Simulation summary

According to PBEsol, Ga3Al2P3Sb2 (space group R3m) has a Debye temperature from elastic wave velocities of 344.2 K.
At the LDA level, Ge5S2Te3 (space group Cm, monoclinic) shows a Debye temperature from elastic wave velocities of 263.7 K.
According to PBEsol, SrLaPdIn (space group F-43m, cubic) has a Debye temperature from elastic wave velocities of 105.2 K.
At the PBEsol level, SrIrZn2 (space group R3m, rhombohedral) shows a Debye temperature from elastic wave velocities of 217.4 K.
According to PBEsol, Ag2GaScS4 (space group I-4, tetragonal) has a Debye temperature from elastic wave velocities of 210.2 K.
According to HSE06, RuPtGa2 (space group P4/mmm, tetragonal) has a Debye temperature from elastic wave velocities of 344.8 K.
At the PBEsol level, La2InAl (space group P4/mmm, tetragonal) shows a Debye temperature from elastic wave velocities of 222.2 K.
According to PET-OMat-S (machine-learned potential), Al2BiAsTe4 (space group P2/m, monoclinic) has a Debye temperature from elastic wave velocities of 190.6 K.
According to PBEsol, Cs2WO2S2 (space group C2/c, monoclinic) has a Debye temperature from elastic wave velocities of 121.3 K.
At the PBEsol level, SrLaZnIn (space group F-43m, cubic) shows a Debye temperature from elastic wave velocities of 214.5 K.
According to PBEsol, Ca4YScTe6 (space group C2/m, monoclinic) has a Debye temperature from elastic wave velocities of 258.6 K.
At the PBEsol level, WCu5 (space group R32) shows a Debye temperature from elastic wave velocities of 292.5 K.
At the r2SCAN level, Ag2CO3 (disilver carbonate) (space group P2_1/m, monoclinic) (at 4 GPa) shows a Debye temperature from elastic wave velocities of 269.1 K.
At the r2SCAN level, MnCo (space group P-6m2, hexagonal) shows a Debye temperature from elastic wave velocities of 612.7 K.
At the vdW-DF3-opt2 level, CsRbNaIrCl6 (space group F-43m, cubic) shows a Debye temperature from elastic wave velocities of 214.2 K.
According to PBEsol, Hf3MoC4 (space group Cmmm, orthorhombic) has a Debye temperature from elastic wave velocities of 592.1 K.